First-principles data

r2SCAN meta-GGA predicts that Cs2PtC2 (P-3m1) (at 600 K) has a lattice thermal conductivity (a) of 0.54 W/(m K), a lattice thermal conductivity (b) of 0.54 W/(m K) and a lattice thermal conductivity (c) of 6.8 W/(m K).